DFT results

Compound & System & Functional & Remark & Result \\
\hline
bare Cu(100) & reaction Ru(tmm)(CO)3 → Ru(tmm)(CO)2* + CO* (Ru(tmm)(CO)3 = tricarbonyl(trimethylenemethane)ruthenium) at a full inhibitor layer of (dimethylamino)trimethylsilane (bound by SiMe3(NMe2) → SiC5H14N* + ½ H2; 2.0 per nm²), 1.01 nm² cell, gas at 10 Pa & transition-state theory on optB88-vdW//r2SCAN+rVV10 & not checked against measurements; the product can fall back, so it assumes a further step that takes 1 s; with estimated vibrations & log10(r$_{net}$ / s⁻¹) per site at 150 °C, competing reactions neglected -19.8; log10(r$_{net}$ / s⁻¹) per site at 250 °C, competing reactions neglected -18.5; log10(r$_{net}$ / s⁻¹) per site at 350 °C, competing reactions neglected -17.6 \\
hydroxylated rutile SnO$_{2}$(110), with 4.7 terminal OH and 4.7 bridging OH per nm² & tetrakis(dimethylamido)hafnium adsorbed, at a gas pressure of 10 Pa, in a 1.29 nm² simulation cell & transition-state theory on HSE06-D3(BJ)//r2SCAN+rVV10 & not checked against measurements; a lower, reacted state exists; an electron probably moves on adsorption; its electronic state is in doubt; sensitive to the slab's thickness & log10 of the equilibrium fractional coverage by the intact molecule at 250 °C, ignoring reactions -8.9 \\
a-HfO$_{2}$ (6.7 OH/nm²) & reaction Hf(NEtMe)4 → HfC12H32N4(H)* (in which the surface's O-H bond parts, with what it took from the surface in brackets; Hf(NEtMe)4 = tetrakis(ethylmethylamido)hafnium) at a full inhibitor layer of bis(dimethylamino)dimethylsilane (bound by SiMe2(NMe2)2 + H* → SiC4H12N* + C2H7N; 1.7 per nm²), at a gas pressure of 10 Pa, in a 1.19 nm² simulation cell & transition-state theory on ωB97M-V//r2SCAN+rVV10 & not checked against measurements; one patch of a glass that a learned potential made; with estimated vibrations & log10 of the rate constant from the adsorbed state in s⁻¹ at 250 °C 6.8; log10 of the forward turnover frequency in s⁻¹ at 250 °C, neglecting the reverse reaction 0.6 \\
pristine TiN(100) & tricarbonyl(trimethylenemethane)ruthenium adsorbed on a full inhibitor layer of diethyl sulfide (bound by Et2S → C2H5S* + C2H5*; 2.2 per nm²), at a gas pressure of 10 Pa, in a 1.78 nm² simulation cell & transition-state theory on optB88-vdW//r2SCAN+rVV10 & not checked against measurements; with estimated vibrations & log10 of the equilibrium fractional coverage by the intact molecule at 250 °C, ignoring reactions -5.0 \\
bare W(110) & reaction Mo(C6H6)2 → Mo(C6H6)* + C6H6* at a full inhibitor layer of butanethiol (bound by BuSH → C4H9S* + ½ H2; 6.1 per nm²), 1.48 nm² cell & r2SCAN+rVV10 & not checked against measurements; from a constrained structure, not a true saddle; the inhibitors move aside, over an unknown barrier & E$_{TS}$ − E$_{IS}$, with the adsorbed state as initial state (IS) 8.61 eV \\
amorphous Ta2O5 with 4.7 OH per nm² & reaction O-H* + Ru(cymene)(chd) → O-Ru(chd)(cymene·H)* (Ru(cymene)(chd) = (1,3-cyclohexadiene)(p-cymene)ruthenium), 1.27 nm² cell & optB88-vdW//r2SCAN+rVV10 & not checked against measurements; one patch of a glass that a learned potential made; the slab has a lower form & reaction energy to the adsorbed products, relative to the separated reactants -0.79 eV \\
(NH$_{2}$ + H)/Si(100)-(2×1) (1 NH$_{2}$ and 1 H per dimer, all NH$_{2}$ on the same side of the row) & reaction Ru(tmm)(CO)3 → Ru(tmm)(CO)2* + CO (Ru(tmm)(CO)3 = tricarbonyl(trimethylenemethane)ruthenium), cell footprint 1.18 nm² & optB88-vdW//r2SCAN+rVV10 & not checked against measurements & reaction energy to the adsorbed products, relative to the separated reactants 0.23 eV; reaction energy between isolated reactants and isolated products 0.47 eV; desorption energy E$_{des}$ of the gas-phase product 0.24 eV \\
a-SiO$_{2}$ (4.1 OH/nm²) & reaction [C6H5O]* + MoO2Cl2 → Cl* + [C6H5O]MoO2Cl at a full inhibitor layer of phenol (bound by phenol + OH* → C6H5O* + H2O; 4.1 per nm²), at a gas pressure of 10 Pa, in a 1.45 nm² simulation cell & transition-state theory on r2SCAN+rVV10 & not checked against measurements; one patch of a glass that a learned potential made; the slab has a lower form; with estimated vibrations & log10(r$_{net}$ / s⁻¹) per site at 250 °C, competing reactions neglected -16.6; log10(r$_{net}$ / s⁻¹) per site at 400 °C, competing reactions neglected -13.0; log10(r$_{net}$ / s⁻¹) per site at 550 °C, competing reactions neglected -10.6 \\
a-TiO$_{2}$ (4.1 OH/nm²) & tetrakis(dimethylamido)titanium adsorbed on a full inhibitor layer of acetylacetone (enol) (bound by Hacac + OH* → C5H7O2* + H2O; 2.0 per nm²), less one molecule per cell,, cell footprint 1.46 nm² & r2SCAN+rVV10 & not checked against measurements; one patch of a glass that a learned potential made & adsorption energy for molecular (undissociated) adsorption, negative if favorable -0.91 eV \\
bare Ru(0001) slab & reaction Ru(tmm)(CO)3 → Ru(tmm)(CO)2* + CO* (Ru(tmm)(CO)3 = tricarbonyl(trimethylenemethane)ruthenium) at a full inhibitor layer of butanoic acid (bound by nPrCOOH → C4H7O2* + ½ H2; 6.3 per nm²), at a gas pressure of 10 Pa, in a 1.57 nm² simulation cell & transition-state theory on optB88-vdW//r2SCAN+rVV10 & not checked against measurements; a surface atom is drawn up, over an unknown barrier; from a constrained structure, not a true saddle; the final products' energy is unknown; the inhibitors move aside, over an unknown barrier; the top may be a constrained point on the way into the layer; with estimated vibrations & log10(r$_{net}$ / s⁻¹) per site at 150 °C, competing reactions neglected -75.4; log10(r$_{net}$ / s⁻¹) per site at 250 °C, competing reactions neglected -61.2; log10(r$_{net}$ / s⁻¹) per site at 350 °C, competing reactions neglected -51.6 \\
native-oxide model for ruthenium consisting of a disordered RuO$_{2}$ layer on Ru(0001) with 3.8 OH per square nanometre & reaction O-H* + Hf(NMe2)4 → O-Hf(NMe2)3* + HNMe2 (Hf(NMe2)4 = tetrakis(dimethylamido)hafnium) at a full inhibitor layer of 3-hexyne (bound by hexyne → C6H10*; 0.6 per nm²), cell footprint 1.57 nm² & rev-vdW-DF2//r2SCAN+rVV10 & not checked against measurements; its electronic state is in doubt; one patch of a glass that a learned potential made & reaction energy to the adsorbed products, relative to the separated reactants -2.82 eV \\
β-phase Si$_{3}$N$_{4}$ (0001) facet with areal densities [Cl] = 6.0 nm⁻² and [NH] = 6.0 nm⁻² & reaction Cl* + Hf(NMe2)4 → NMe2* + HfCl(NMe2)3 (Hf(NMe2)4 = tetrakis(dimethylamido)hafnium), cell footprint 1.50 nm² & rev-vdW-DF2//r2SCAN+rVV10 & not checked against measurements & reaction energy to the adsorbed products, relative to the separated reactants -1.26 eV; reaction energy between isolated reactants and isolated products -0.76 eV; desorption energy E$_{des}$ of the gas-phase product 0.50 eV \\
bare cubic TaN(100), distorted & MoCl5 adsorbed, 1.54 nm² cell & rev-vdW-DF2//r2SCAN+rVV10 & not checked against measurements; a structure isn't fully relaxed; includes a rearrangement of the surface; its electronic state is in doubt; the ideal slab's distortion is peculiar to this cell & adsorption energy for molecular (undissociated) adsorption, negative if favorable -7.06 eV \\
bare Mo(110) slab & MoCl5 adsorbed on a full inhibitor layer of thiophene (bound by thiophene → C4H4S*; 2.6 per nm²), cell footprint 1.54 nm² & r2SCAN+rVV10 & not checked against measurements & adsorption energy for molecular (undissociated) adsorption, negative if favorable -2.58 eV \\
a-Al$_{2}$O$_{3}$ (7.2 OH/nm²) & reaction O-[C3H9Si]* + ZnEt2 → O-ZnEt* + [C3H9Si]Et (ZnEt2 = diethylzinc) at a full inhibitor layer of (dimethylamino)trimethylsilane (bound by SiMe3(NMe2) + H* → SiC3H9* + C2H7N; 2.7 per nm²), at a gas pressure of 10 Pa, in a 1.11 nm² simulation cell & transition-state theory on optB88-vdW//r2SCAN+rVV10 & not checked against measurements; one patch of a glass that a learned potential made; the slab has a lower form; with estimated vibrations & log10(r$_{net}$ / s⁻¹) per site at 150 °C, competing reactions neglected -16.0; log10(r$_{net}$ / s⁻¹) per site at 250 °C, competing reactions neglected -13.2; log10(r$_{net}$ / s⁻¹) per site at 350 °C, competing reactions neglected -11.2 \\
amorphous WO3 with 4.1 OH per nm² (a model of tungsten's native oxide), carrying the product of O-H* + Ru(EtCp)(dmpd) → O-Ru(EtCp)* + Hdmpd & reaction Ru(EtCp)* + H2 → RuH* + EtCpH, cell footprint 1.46 nm² & HSE06-D3(BJ)//r2SCAN+rVV10 & not checked against measurements; one patch of a glass that a learned potential made; the precursor's own reaction is doubtful & reaction energy to the adsorbed products, relative to the separated reactants 0.09 eV; overall energy change from isolated reactants to isolated products (with annealing of the surface) 2.94 eV \\
hydroxylated monoclinic ZrO2(-111), with 4.5 bridging OH per nm², carrying the product of Ru(chd)(CO)3 → Ru(chd)(CO)2* + CO & reaction Ru(chd)(CO)2* + H2 → Ru(chd)(CO)2(H2) (which leaves the surface), at a gas pressure of 10 Pa, in a 1.33 nm² simulation cell & transition-state theory on rev-vdW-DF2//r2SCAN+rVV10 & not checked against measurements & Arrhenius activation energy of the surface reaction starting from the adsorbed state at 250 °C 0.73 eV; log10 of the rate constant from the adsorbed state in s⁻¹ at 250 °C 5.3; decadic logarithm of the reverse reaction rate constant, k in s⁻¹, at 250 °C 9.8; log10 of the reaction probability per surface collision at 250 °C -7.7 \\
wurtzite CoO(0001) with 5.7 bridging OH per nm² (a model of native cobalt oxide) & reaction O-H* + Ru(tmm)(CO)3 → O-Ru(CO)3(tmm·H)* (Ru(tmm)(CO)3 = tricarbonyl(trimethylenemethane)ruthenium) at a full inhibitor layer of aniline (bound by aniline + OH* → C6H6N* + H2O; 3.6 per nm²), less one molecule per cell,, cell footprint 1.40 nm² & optB88-vdW//r2SCAN+rVV10 & not checked against measurements; a higher saddle may lie on the way; an unconfirmed saddle; this method nearly closes the oxide's gap & transition-state energy relative to the separated reactants 0.08 eV; E$_{TS}$ − E$_{IS}$, with the adsorbed state as initial state (IS) 0.88 eV; transition-state energy difference between the inhibited and uninhibited surfaces (inhibited − uninhibited, each at its best site) -0.09 eV \\
hydroxylated w-ZnO(0001) with 5.6 bridging OH nm⁻² & reaction Mo(CO)6 → Mo(CO)5* + CO, at a gas pressure of 10 Pa, in a 1.08 nm² simulation cell & transition-state theory on optB88-vdW//r2SCAN+rVV10 & r2SCAN+rVV10 missed its lab check on sticking probabilities; the polar slab has an unscreened field & log10(r$_{net}$ / s⁻¹) per site at 150 °C, competing reactions neglected -4.3; log10(r$_{net}$ / s⁻¹) per site at 250 °C, competing reactions neglected -3.5; log10(r$_{net}$ / s⁻¹) per site at 350 °C, competing reactions neglected -2.9; log10(r$_{net}$ / s⁻¹) per site at 450 °C, competing reactions neglected -2.4 \\
bare Co(0001) & full inhibitor layer of trimethoxy(propyl)silane (bound by Si(nPr)(OMe)3 → SiC6H15O3* + ½ H2), 1.47 nm² cell, 1.4 molecules per nm² & r2SCAN+rVV10 & a molecule has in effect broken & mean d(Si-Co) of the bonds to the surface 2.49 angstrom; mean d(C-Co) of the bonds to the surface 2.08 angstrom; mean d(O-Co) of the bonds to the surface 2.17 angstrom; mean Bader charge of the largest adsorbed fragment of a molecule -0.60 e; dipole moment change per cell with respect to the uninhibited surface (positive end outward = positive) 1.53 e Å \\